Compound & Symmetry & Functional & Remark & Calculated band gap [eV] \\
\hline
MnPt$_4$Zn & P4/mmm & DFT-r2SCAN & not the ground state & 0.00 \\